## Pt2AgAu (P2/m), +2% biaxial strain in the (001) plane
r²SCAN results
average volume per atom: 16 Å³/atom

## MoRu2Ni (P-6m2), at 6 GPa
r²SCAN results
average volume per atom: 13 Å³/atom